{"compound": "LiLuPtSn", "space_group": "F-43m", "method": "DFT (LDA)", "remark": "without LO-TO splitting", "highest Γ-point phonon frequency [1/cm]": 341}
{"compound": "Sc3AlGeO8", "space_group": "No. 8", "method": "DFT-r2SCAN", "remark": "without LO-TO splitting", "highest Γ-point phonon frequency [1/cm]": 750}
{"compound": "Rb3ClBr2", "space_group": "No. 164", "method": "DFT-HSE06", "remark": "without LO-TO splitting", "highest Γ-point phonon frequency [1/cm]": 132}
{"compound": "MgZn2SeTeS", "space_group": "No. 8", "method": "DFT-HSE06", "remark": "without LO-TO splitting", "highest Γ-point phonon frequency [1/cm]": 351}
{"compound": "Ti-Zn-Ga compound Ti2ZnGa", "space_group": "No. 123", "method": "DFT-HSE06", "remark": "without LO-TO splitting", "highest Γ-point phonon frequency [1/cm]": 256}
{"compound": "ordered Ba0.25Sr0.75O", "space_group": "No. 65", "method": "DFT-r2SCAN", "remark": "without LO-TO splitting", "highest Γ-point phonon frequency [1/cm]": 442}
{"compound": "titanium carbide Ti4C", "space_group": "No. 141", "method": "PET-OMat-S (machine-learned potential)", "remark": "without LO-TO splitting", "highest Γ-point phonon frequency [1/cm]": 530}
{"compound": "Ga4Te3Se", "space_group": "P3m1", "system": "at 1.5 GPa", "method": "rVV10", "remark": "without LO-TO splitting", "highest Γ-point phonon frequency [1/cm]": 279}
{"compound": "SnGe4Si", "space_group": "Imm2", "system": "at 1.5 GPa", "method": "MACE-MPA-0 (machine-learned potential)", "remark": "without LO-TO splitting", "highest Γ-point phonon frequency [1/cm]": 341}
{"compound": "Ag-Au-In compound Ag2AuIn", "space_group": "No. 123", "method": "DFT (LDA)", "remark": "without LO-TO splitting", "highest Γ-point phonon frequency [1/cm]": 161}
{"compound": "VPt3", "space_group": "Pm-3m", "system": "+3% uniaxial strain along [001], other dimensions held", "method": "GAM", "remark": "without LO-TO splitting", "highest Γ-point phonon frequency [1/cm]": 197}
{"compound": "Ge5C3", "space_group": "I-42m", "method": "DFT-PBEsol", "remark": "without LO-TO splitting", "highest Γ-point phonon frequency [1/cm]": 648}